Computed values

MgV8O9 (space group C2/m) by DFT (r2SCAN) → V/N 9.8 Å3/atom
LiN₂Nb (space group No. 43) by r²SCAN+rVV10 → mass density 5.27 g cm⁻³, energy relative to competing phases -36 meV/atom, cohesive energy 5.68 eV/atom